* SnSi2Ge (Cm): DFT-LDA excess enthalpy over a mechanical mixture of R3m SnSi3 and R3m SnGe3 12.26 meV atom⁻¹